DFT results

With HSE06@PBE, we obtain for GeSn5N8 in Pm a calculated bandgap of 1.18 eV.